amorphous SiO2 with 4.1 Si-CH3 per nm², C atom (in C6H10; bonded to 2 H and 2 C; one of 2 alike) of reacted 3-hexyne (turned into C7H13 (with CH3 from the slab, on Si)), coverage 0.69 per nm²
functional: PBEsol ΔSCF on r²SCAN+rVV10 geometries
remark: its lab check passed, but had no case like this; one small patch, and a learned potential made the glass; other products may be lower
C 1s core-electron binding energy (CEBE) from the adsorbate-free substrate's vacuum level on a scale anchored to one measured line: 289.41 eV

Ru(0001), with a quarter layer of O in hcp hollows (2×2), C atom (bonded to 3 H and N; C-N 1.46 Å; one of 4 alike) of intact adsorbed ZrCp(NMe2)3, coverage 0.99 per nm²
functional: PBEsol ΔSCF on r²SCAN+rVV10 geometries
remark: its lab check passed, but had no case like this
C 1s binding energy (referenced to the Fermi level, calibrated to one measured line): 285.22 eV